Simulation summary

At the PBE0-D3(BJ) on r²SCAN+rVV10 geometries level, the reaction Ge-Ge + NH3 → Ge-NH2 + H-Ge of one molecule with one Ge-Ge bond in a-GeSe (at one representative 2.47 Å bond, attacked Ge coordinated to 2 Se and 2 Ge, leaving Ge coordinated to 2 Se and 2 Ge at 91°, 102° and 151° to that bond) (remark: a learned potential made the glass) shows a calculated gamma-point energy gap of the simulation cell before exposure to the molecule of 1.97 eV, a calculated cell bandgap at the Γ point with the molecule adjacent, prior to reaction of 1.91 eV, a calculated transition-state band gap at Γ of 1.86 eV and a calculated Γ-point band gap of the product supercell of 1.93 eV.

At the LAK on r²SCAN geometries level, an O atom (bonded to 3 Ga; 2.76 Å from the defect) at an O vacancy holding one H (charge -1; as H on metal; the missing O was bonded to 2 In and 2 Ga; nearest metals In at 1.8 Å, Ga at 2.0 Å, In at 2.1 Å, Ga at 2.5 Å and Ga at 3.7 Å) in non-crystalline In-Ga oxide of metal composition In:Ga = 1:2 (remark: such values missed their lab check; a learned potential made the glass; metals trap two of the electrons, and in HSE06 such forms are almost never as stable as charge +1) shows a ¹⁷O quadrupole coupling C_Q (eQV_zz/h) of 3.50 MHz.

At the DFT-HSE06 level, C_O with added H near the a-HfO2/a-In3GaZn2O8 interface (d_int = 0.5 Å (in a-In3GaZn2O8, from interface #1)) (remark: one site in one model; the passivant doesn't stay bonded at the defect; the defect moves or rebonds away from this site) shows a total spin moment in charge state +7 of 0.00 μB.

According to r²SCAN+rVV10//rev-vdW-DF2, the reaction Ru(CH3)Cp(CO)2* → Ru(CH2)Cp(CO)2* + H* on Ru(0001) precovered with 6.3 CH3 per nm² (periodic surface cell of 1.59 square nanometres) (remark: the same calculation in rev-vdW-DF2 missed its lab check on clean surfaces' barriers; the barrier may be too high, as the path starts above the reactants' lowest state; the layer rearranges into a higher form than its reference, and a lower one may exist; the search may have missed a lower arrangement of the layer) has a difference in gas-referenced transition-state energy between the covered and clean surfaces (covered − clean) of 2.17 eV.

According to r²SCAN+rVV10, a single Co adatom on Mo(110) with Ag in a quarter of its top layer (remark: functionals disagree on its spin; the added element's arrangement is assumed) has a shortest adatom–Mo bond length at the saddle point of the hop with the lowest activation energy of 2.34 Å, a height h at the TS of the most favorable hop, above the top atom of the clean surface of 1.62 Å, a Bader charge at the saddle point of the lowest-barrier hop of 0.04 e and a Hirshfeld spin moment (absolute value) of the diffusing adatom at the top of the lowest hopping barrier of 2.17 μB.

According to r²SCAN+rVV10, the reaction O-H* + Zr(MeCp)2Me(OMe) → O-Zr(MeCp)2(OMe)* + CH4 (first ligand exchange) on α-Al2O3(0001) bearing 15.3 bridging OH per nm² (hydroxylated) (computational cell spanning 1.37 nm^2) (remark: crowded by its periodic images) has a transition-state shift in the cell's outward dipole with respect to the surface before the reaction step of -0.92 e Å, a transition-state Hirshfeld charge of the reacting hydrogen atom of 0.05 e, a transition-state Hirshfeld charge of the reacting zirconium atom of 1.00 e and a transition-state Hirshfeld charge of the reacting carbon atom of -0.26 e.

At the DFT-r2SCAN level, a Zn atom (bonded to 4 O; 3.18 Å from the defect) at interstitial H (charge -1; as H on metal; nearest metals In at 2.0 Å, In at 2.0 Å, Ga at 2.6 Å, Zn at 3.2 Å and In at 3.3 Å) in amorphous mixed oxide of indium, gallium and zinc in the atomic proportions 2:3:1 (remark: not checked against measurements; a learned potential made the glass; usually not the lowest form at this charge; without the cell's charged background, about 0.2 eV higher per unit of positive charge; with the core hole its sign may differ) shows a Zn 1s binding energy shift in the initial-state approximation, relative to the Zn mean in the pristine film of 0.20 eV and a change in the atom's initial-state Zn 1s binding energy on introducing the defect of 0.07 eV.

According to r²SCAN on r²SCAN+rVV10 geometries, intact adsorbed COS on pristine TiN (100) facet (coverage = 0.86/nm2) has a work function (WF) of the surface with the adsorbed species of 3.66 eV.